Crystal & Case & Method & Remark & ¹⁷O quadrupolar coupling constant C_Q [MHz] & EFG tensor asymmetry \\
\hline
non-crystalline InGaZnO4 & O atom (bonded to 2 In and 2 Zn; 3.95 Å from the defect) at interstitial H (charge -1; as a hydroxyl; nearest metals Zn at 2.1 Å, Ga at 2.4 Å, In at 2.5 Å, Zn at 2.6 Å and Zn at 2.7 Å) & r2SCAN & such values missed their lab check; a learned potential made the glass; metals trap two of the electrons, and in HSE06 such forms are almost never as stable as charge +1; includes a lasting rearrangement of the glass & 2.64 & 0.64 \\